1. orthorhombic Cd$_{8}$S$_{7}$Se in Pmm2, neutral point defect Vac$_{Cd}$ (site 1 of 6), periodic cell with 32 atoms: r2SCAN mean outward shift of the defect site's first shell of neighbours -0.115 Å, largest shift of a host atom 0.250 Å
2. trigonal HfS$_{6}$TaZr in P312, neutral point defect Hf$_{i}$, periodic cell with 27 atoms: r2SCAN density of states within about 0.4 eV of the Fermi level 0.393 states/eV per atom
3. (100) orthorhombic B$_{4}$CrW$_{3}$ surface in Imm2, 4.6 Å thick film: SevenNet-0 (machine-learned potential) surface energy 3.13 J/m2
4. AgAuSnS2Te in Cc: B3PW91 calculated band gap 1.80 eV
5. HoAu2Si2 in I4/mmm: r2SCAN calculated band gap 0.00 eV
6. monoclinic BaO$_{6}$PbZr$_{2}$ in Cm, neutral point defect Cu$_{i}$, 30-atom supercell, elemental reference states: MS0 (remark: doubtful: it includes the strain energy of another functional's geometry) formation energy 2.91 eV
7. Ba3IrO7 in P4/mbm: HSE06 (remark: doubtful: it includes the strain energy of another functional's geometry) formation energy -1.65 eV/atom
8. monoclinic Ag$_{2}$MgSSe$_{3}$Si in Cm: r²SCAN+SOC hole mass (harmonic mean over directions) 0.827 m_e
9. monoclinic GeS$_{4}$Si in P2$_{1}$: rVV10 calculated band gap 2.11 eV
10. (110) rock salt strontium sulfide surface in Fm$\bar{3}$m, 10.6 Å thick film: HSE06 electron affinity 1.73 eV
11. orthorhombic InLa$_{3}$Pt$_{3}$Sn$_{2}$ in Amm2: r2SCAN density of states within about 0.4 eV of the Fermi level 0.384 states/eV per atom, shear modulus (Hill average) 45.85 GPa, Young's modulus (Hill average) 119.2 GPa, Poisson's ratio (Hill average) 0.300, longitudinal speed of sound in a polycrystal 3.915 km/s, transverse speed of sound in a polycrystal 2.094 km/s
12. monoclinic Ge$_{2}$Sn$_{3}$ in C2, point defect In$_{Sn}$ (site 1 of 6), 1/18 substitution: PBEsol substitution energy 0.26 eV
13. rhombohedral AgAl$_{4}$Cu$_{3}$O$_{8}$ in R$\bar{3}$m: PBEsol shear modulus (Hill average) 78.42 GPa, Young's modulus (Hill average) 205.2 GPa, elastic constant C11 297.8 GPa, elastic constant C12 78.82 GPa, elastic constant C13 90.18 GPa, elastic constant C33 556.1 GPa
14. (110) tetragonal Pt$_{4}$V surface in I4/m, 13.0 Å thick film: r²SCAN+SOC calculated band gap 0.00 eV
15. tetragonal Bi$_{2}$Hf in P4/nmm: r²SCAN+SOC volume 27.0 Å³/atom
16. Cl$_{2}$GeY$_{2}$, point defect S$_{Cl}$ in a sheet, 1/14 substitution: rev-vdW-DF2 (remark: doubtful) work function 4.70 eV
17. tetragonal GaPtZr$_{4}$ in I422: HSE06 density of states within about 0.4 eV of the Fermi level 0.826 states/eV per atom
18. (11$\bar{2}$0) rhombohedral KRhSe$_{2}$ surface in R3m, 3.8 Å thick film: WC (remark: doubtful: it includes the strain energy of another functional's geometry) surface energy 0.61 J/m2
19. (001) B1 silver fluoride surface, 12.2 Å thick film: LDA (remark: doubtful: it includes the strain energy of another functional's geometry) surface energy 0.49 J/m2
20. trigonal AuCu$_{2}$InSn$_{4}$ in P$\bar{3}$m1, point defect Ni$_{Cu}$, 1/8 substitution: PBEsol substitution energy -0.54 eV
21. (101) tetragonal Al$_{3}$NiRu$_{2}$ surface in P4/mmm, 8.4 Å thick film: WC (remark: doubtful: it includes the strain energy of another functional's geometry) surface energy 2.86 J/m2
22. tetragonal FeNi$_{2}$Rh in I4/mmm, neutral point defect Vac$_{Rh}$, periodic cell with 36 atoms: PBEsol density of states within about 0.4 eV of the Fermi level 1.048 states/eV per atom, spin polarisation near the Fermi level -20.52 %, net spin moment of the cell 43.28 μB, largest spin moment on one atom 2.955 μB
23. (110) tetragonal AgBa$_{5}$Zn$_{4}$ surface in P4/mmm, 11.3 Å thick film: HSE06 density of states within about 0.2 eV of the Fermi level 0.875 states/eV per atom
24. monoclinic Mo$_{3}$S$_{6}$Se$_{2}$V in Cm, neutral vanadium self-interstitial, periodic cell with 24 atoms: PBEsol+DMFT largest lasting moment of a d shell in the paramagnet 2.664 μB, largest instantaneous moment of a d shell 2.906 μB
25. MgPt7Sb2P2 in C2/m, Sn substituting for Sb, 1 in 8: r2SCAN substitution energy 0.05 eV
26. hexagonal Cu$_{7}$Ni$_{2}$ in P$\bar{6}$2m, point defect Pd$_{Cu}$ (13-fold site), doped with 4.76% palladium: r2SCAN lattice constant a 6.928 Å, lattice constant c 2.471 Å, mean distance from the doped site to its 13 nearest neighbours 2.595 Å, change in volume per atom 1.236 %
27. monoclinic Na$_{2}$TeO$_{3}$ (sodium tellurite) in P2$_{1}$/c, point defect N$_{O}$ (site 3 of 3), 1/24 substitution: SevenNet-l3i5 (machine-learned potential) substitution energy 4.43 eV
28. PtTe2 in P-3m1, Ta substituting for Pt, 1 in 9: HSE06 (remark: doubtful: it relaxed to a cell whose proportions differ from the given one's by over 8%) substitution energy 1.32 eV
29. NaLi2InF6 in R3, Zn substituting for Li (site 1 of 2), 1 in 8: r2SCAN lattice constant a 5.341 Å, lattice constant c 14.17 Å, mean distance from the doped site to its 3 nearest neighbours 1.982 Å, change in volume per atom 0.823 %
30. monoclinic F$_{6}$NaRu in C2: HSE06 calculated band gap 3.66 eV
31. cubic RuTiV$_{2}$ in F$\bar{4}$3m, neutral antisite vanadium on the ruthenium sublattice, periodic cell with 32 atoms: r2SCAN density of states within about 0.4 eV of the Fermi level 1.194 states/eV per atom
32. tetragonal AlAu$_{8}$ in I4/mmm: r2SCAN formation energy -0.09 eV/atom